DFT results

Ga2AlP2As (P3m1), Ge substituting for Al, 1 in 4; r2SCAN; unit cell dimension a 3.915 angstrom; unit cell dimension c 9.570 angstrom; ⟨d⟩ from the doped site to its 4 NNs 2.439 angstrom; per-atom volume change ΔV/V0 0.262 %
chalcopyrite CdGeAs2 (I-42d); PET-OMat-S (machine-learned potential); enthalpy of formation -0.1 eV per atom; vs measured: formation enthalpy -64.8 kJ/mol, or -0.168 eV/atom
LaYAl2O6 (Imm2, #44), Y_La[0], supercell size: 60 atoms; HSE06+D3(BJ)-ATM; calculated width of the largest electronic gap close to EF 5.804 eV; calculated energy of the lowest unoccupied state relative to the highest occupied state 5.804 eV
HfZr2Si3N8 (P1, #1); PBEsol; mean electronic dielectric constant ε∞ 7.035; direction-averaged n(0) 2.652
HfZrO4 (Pmmn), (010) surface, 7.1 Å film; GLLB-SC; calculated minimum vertical band gap 6.511 eV
löllingite (iron diarsenide), H_i[0], supercell size: 24 atoms; PBEsol; largest host-atom relaxation distance 0.084 angstrom
B11 ZrAg (P4/nmm), (001) surface, 6.5 Å film; r2SCAN; N(E) within ~0.2 eV of EF 1.983 states/eV per atom
(100)-oriented NbPSe surface (Immm, #71), 3.4 Å thin film; PBE (remark: doubtful: it includes the strain energy of another functional's geometry); surface energy γ 0.8 J m⁻²
InGa2As3 (I-4m2, #119); GFN1-xTB (tight binding); incompressibility 61 GPa
(001)-oriented palladium surface, 9.8 Å thin film; LDA; N(E) within ~0.2 eV of EF 2.151 states/eV per atom
(100)-oriented MnP-type molybdenum monoarsenide surface, 9.1 Å thin film; r2SCAN (remark: doubtful: it includes the strain energy of another functional's geometry); surface energy γ 2.2 J m⁻²
(010)-oriented Ga2InP2As surface (Imm2, #44), 12.0 Å thin film; PBE (remark: doubtful: it includes the strain energy of another functional's geometry); surface energy γ 0.7 J m⁻²
spinel zinc rhodate, Rh_Zn[0], supercell size: 56 atoms; RPBE; total spin magnetic moment of the cell 3.001 Bohr magnetons; largest local spin magnetic moment μ_spin 1.770 Bohr magnetons
MgZn7O8 (P3m1, #156), Al_Zn (site 7 of 7), 1 of 21 replaced; PBEsol; unit cell dimension a 3.241 angstrom; unit cell dimension c 20.74 angstrom; ⟨d⟩ from the doped site to its 4 NNs 1.807 angstrom; per-atom volume change ΔV/V0 -0.007 %
Cd2HgTe3 (I-4m2, #119), V_Te[0] (next to 2 Cd and 2 Hg), 30 atoms per supercell, pure elements as reference; PET-OMAD-S (machine-learned potential); energy of formation 1.8 eV
(11-20)-oriented rhombohedral aluminium carbide surface, 6.6 Å thin film; B3LYP; calculated minimum vertical band gap 2.964 eV